Calculated properties

MnSe2 [P-3m1], on the lattice of MnS2
functional: HSE06
theoretical energy gap: 0.00 eV

rhombohedral La2Rh [R-3m, no. 166], (0001) in-plane biaxial strain of -2.4%, no out-of-plane cell relaxation
functional: MS2
N(E) within ~0.2 eV of E_F: 1.068 states/eV per atom
mean carrier speed at the Fermi energy: 3.534 10⁵ m/s

tetragonal Fe4Pd5 [I4/mmm, no. 139]
functional: EAM (force field)
remark: doubtful: the cell is unstable against strain in DFT
bulk modulus: 180 GPa

TaNbTe2 [P-62m]
functional: PBEsol
bulk modulus: 137 GPa

orthorhombic Mg3HgSSe3 [Amm2, no. 38]
functional: MACE-MPA-0 (machine-learned potential)
Voigt–Reuss–Hill shear modulus: 17.19 GPa
isotropic Young's modulus in the Voigt–Reuss–Hill (VRH) scheme: 45.92 GPa
highest Γ-point phonon frequency of the simulation cell: 308.6 cm-1
Poisson's ratio (Hill): 0.336
longitudinal sound speed in the polycrystalline material: 4.095 km/s
transverse acoustic velocity v_T in polycrystalline form: 2.034 km/s

rhombohedral Cd4SSe2Te [R3m, no. 160]
functional: HSE06
ΔE_f: -0.70 eV per atom

monoclinic Cs2RbTlPd2S4 [Cm, no. 8], applied [001]–[010] shear of +1.12%
functional: DD-RSH-CAM
theoretical lowest direct band-gap energy E_dir: 2.833 eV

KIn2Cu3P2 [R-3m], on the lattice of KNa2Cu3P2
functional: PET-OMAD-S (machine-learned potential)
lowest optical-branch frequency at the BZ center (negative for an imaginary mode): 54.52 cm-1

orthorhombic Ti3ZnAl2 [Cmmm, no. 65]
functional: r2SCAN
unit-cell edge length a: 3.945 Å
b-axis lattice constant: 11.83 Å
c: 4.049 Å
crystal density: 4.620 g/cm³
mean distance to the closest neighbouring atom: 2.782 Å

tetragonal MoNiCu [I4mm, no. 107]
functional: AM05
N(E) within ~0.2 eV of E_F: 0.669 states/eV per atom
mean carrier speed at the Fermi energy: 4.495 10⁵ m/s

tetragonal RhSn2 [I4/mcm, no. 140], +2% equibiaxial strain in (001)
functional: HSE06
theoretical energy gap: 0.00 eV
expt.: unstrained RhSn2 (C16, I4/mcm): band gap = 0 eV (a metal, no gap)

monoclinic Cu2HgSiS4 [Pc, no. 7]
functional: r2SCAN
electron effective mass m*: 0.19 m0

tetragonal MoFe2ScN [P4/mmm, no. 123]
functional: PBEsol
remark: not the ground state
bulk modulus: 195 GPa

monoclinic TeSe2 [C2, no. 5], uniaxial strain ε = -3% along [010]
functional: HSE06+D3
remark: doubtful: the cell may not be fully relaxed; without LO-TO splitting
highest Γ-point phonon frequency: 237 cm-1

tetragonal LaCu2BiO2Se2 [P4mm, no. 99]
functional: AM05
theoretical energy gap: 0.25 eV

monoclinic K3La2TbS6 [C2/m, no. 12]
functional: r2SCAN
magnetic moment per atom: 0.50 μB per atom